Calculated properties

DFT-PBE predicts that tetragonal Ti4NiBi2 (space group #140) has a density of 8.10 g/cm3, a formation energy with respect to competing phases of -57 meV per atom, an atomisation energy per atom of 4.72 eV/atom and a DOS at EF of 1.15 per eV per atom.
DFT-HSE06 predicts that orthorhombic Sr2CaZnSn2 (space group #26) has a computed smallest direct gap of 0.21 eV and a density of 4.64 g/cm3.
DFT-r2SCAN predicts that hexagonal LaIrSn (space group #189) has a cell volume per atom of 23.1 Å³/atom.
DFT-PBE gives tetragonal K2SrP4O12 (space group #82) a ΔHf of -2.39 eV/atom.